Calculated properties

Formula	Space group	Case	Functional	Remark	Result	lab value
HfSSe	P3m1, No. 156	freestanding sheet, 2L	DFT (LDA)	-	hole mass (harmonic mean over directions) 0.187 m_e	-
ScIn3O6	R3	-	WC	doubtful	hole mass (harmonic mean over directions) 2.034 m_e	-
ScYF6	Fm-3m, No. 225	-	DFT (LDA)	doubtful	hole mass (harmonic mean over directions) 4.034 m_e	-
MgCaTe2	P3m1, No. 156	-	DFT (PBEsol)	doubtful	hole mass (harmonic mean over directions) 1.154 m_e	-
GaAlInScO6	R3, No. 146	-	DFT (PBEsol)	doubtful	hole mass (harmonic mean over directions) 3.849 m_e	-
BiSb3Se2Te4	Pm, No. 6	freestanding sheet, 1-layer	PBEsol+D3	doubtful	hole mass (harmonic mean over directions) 0.234 m_e	-
ordered ScGa0.5Al0.5O3	R3, No. 146	-	DFT (PBE)	doubtful	hole mass (harmonic mean over directions) 2.495 m_e	-
In2ScAlO6	R3	-	DFT (PBEsol)	-	hole mass (harmonic mean over directions) 1.553 m_e; shear modulus (Hill average) 77.28 GPa; Young's modulus (Hill average) 203.4 GPa; elastic constant C11 321.0 GPa; elastic constant C12 164.4 GPa; elastic constant C13 116.7 GPa	-
NiZnRb2Cl6	P-3m1, No. 164	-	DFT (PBEsol)	doubtful	hole mass (harmonic mean over directions) 2.022 m_e	-
PbZrHf2Ba4O12	I4/mmm, No. 139	-	DFT (r2SCAN)	-	hole mass (harmonic mean over directions) 1.836 m_e	-
Ca2SiCO6	R32, No. 155	-	DFT (PBE)	doubtful	hole mass (harmonic mean over directions) 4.579 m_e	-
Mg2GeO4	I-42d, No. 122	-	DFT (r2SCAN)	doubtful	hole mass (harmonic mean over directions) 3.322 m_e	-
ordered AlTe0.375Se0.375S0.25	Pm, No. 6	-	DFT (LDA)	-	hole mass (harmonic mean over directions) 0.331 m_e	-
InTe	R3m, No. 160	-	PBE+D3(BJ)	doubtful: the gap is so narrow that the bands may be inverted	hole mass (harmonic mean over directions) 0.083 m_e	InTe (tetragonal, I4/mcm): hole mass 0.26 m_e
ordered Sc0.6Ga0.2Al0.2N	I4mm, No. 107	-	DFT (PBEsol)	doubtful: the gap is so narrow that the bands may be inverted	hole mass (harmonic mean over directions) 0.305 m_e	-
AlIn2Ga5As8	Cm	-	DFT (r2SCAN)	-	hole mass (harmonic mean over directions) 0.121 m_e; energy of mixing from In3Ga5As8 and Al3Ga5As8 in the Cm structure 5.514 meV/atom	-
ordered W0.25Mo0.75S2	Cm, No. 8	-	r2SCAN+rVV10	-	hole mass (harmonic mean over directions) 0.698 m_e	-
ordered Sn0.25Si0.5Ge0.25O2	C2, No. 5	-	PW91	-	hole mass (harmonic mean over directions) 3.158 m_e; energy of mixing from SnSi3O8 and SnGe3O8 in the C2 structure 12.29 meV/atom	-
MgCdCaO3	C2/m	-	DFT (PBEsol)	doubtful	hole mass (harmonic mean over directions) 3.038 m_e	-
Mg2CdIn2SiO8	Cm	-	rSCAN	doubtful	hole mass (harmonic mean over directions) 2.269 m_e	-
Li2TiSiO5	P4/nmm	-	revTPSS	-	hole mass (harmonic mean over directions) 1.501 m_e	-
AlInZnO4	Imma, No. 74	-	DFT (PBE)	-	hole mass (harmonic mean over directions) 1.575 m_e	-
HfSnO3	R-3, No. 148	freestanding sheet, 1-layer	r2SCAN+rVV10	-	hole mass (harmonic mean over directions) 1.646 m_e	-
Cd2HgZn2Te5	Cm	-	PW91	-	hole mass (harmonic mean over directions) 0.122 m_e	-